Computed values

compound	symmetry	system	theory	remark	result
MgY2Au	-	slab model of the (110) surface, around 8 angstroms thick, outermost gold swapped out for copper	vdW-DF-cx	-	work function 3.56 eV
Nb4W2C5	C2	-	SevenNet-l3i5 (machine-learned potential)	-	Hill shear modulus 93.92 GPa; polycrystalline Young's modulus (Hill) 248.0 GPa; VRH Poisson's ratio 0.320
chalcopyrite CuBS2	-	gold atom occupying a boron lattice site (Au_B), on 1 of 8 sublattice sites	r2SCAN+rVV10	doubtful: the moment doesn't fit the electron count, so bands are partly filled on this k-mesh	total spin magnetic moment of the cell 0.593 Bohr magnetons; largest on-site spin moment 0.049 Bohr magnetons
Nb5WMn4 (101) surface	P4/mmm, no. 123	slab thickness = 6.0 Å	PET-OMat-S (machine-learned potential)	-	surface formation energy 2.80 J m⁻²
Na3B20	Cmmm, no. 65	neutral boron-site vacancy (V_B) (site 4 of 6), 46-atom supercell	r2SCAN+D3(BJ)-ATM	-	DOS within ~0.4 eV of EF 0.064 states/eV per atom
Hf2Ni4ZnAl (11-20) surface	P-3m1, no. 164	slab thickness = 10.1 Å	DFT (PBEsol)	-	surface formation energy 2.18 J m⁻²
CsRb3Ag2PAs	Pm	-	hybrid DFT (HSE06)	-	D_calc 4.350 g/cm^3; mean nearest-neighbour distance 3.033 Å; unit cell dimension a 6.607 Å; b 6.311 Å; c-axis lattice parameter 6.764 Å; β (conventional cell) 105.8 degrees
Au3Cu (100) surface	I4/mmm, no. 139	slab thickness = 9.9 Å	DFT (r2SCAN)	-	work function 4.91 eV